Computed values

Formula	Space group	Method	Remark	Formation energy from the elements [eV atom⁻¹]
GeO8SiSn2	Pm	SevenNet-l3i5 (machine-learned potential)	-	-1.78
Ge4SeSnTe4	P4mm	rev-vdW-DF2	-	0.08
Co2HfPt2	I4/mmm	r²SCAN+rVV10	doubtful: it includes the strain energy of another functional's geometry	-0.41
AlGa5N5P	Cm	SevenNet-l3i5 (machine-learned potential)	-	-0.44
BiBr4Tl	Cmmm	PBE	doubtful: it includes the strain energy of another functional's geometry	-0.86
Mn3S4	Fd-3m	PBE	not the ground state	-0.53
Co3Fe2Ni	Pmm2	MACE-MPA-0 (machine-learned potential)	-	0.03
Ba3Co4Pt4	Cmcm	PBE	-	-0.22